Simulation summary

crystal; symmetry; method; E_f [eV atom⁻¹]
SnAgHf; F-43m, cubic; DFT (r2SCAN); 0.1
AlKS2; I-4m2, tetragonal; DFT (PBE); -1.2